Simulation summary

A Ga atom (bonded to 4 O; 3.94 Å from the defect) at an O vacancy holding two H (charge +2; as one H on metal and a hydroxyl; the missing O was bonded to 2 In, 1 Ga and 1 Zn; nearest metals Zn at 2.0 Å, Ga at 2.1 Å, In at 2.6 Å, In at 2.7 Å and Ga at 3.3 Å) in low-density amorphous InGaZnO₄ (4.75 g/cm³) was studied in LAK on r2SCAN geometries (remark: such values missed their lab check; a learned potential made the glass), where its ⁷¹Ga quadrupole coupling constant (C_Q) equals 10.4 MHz.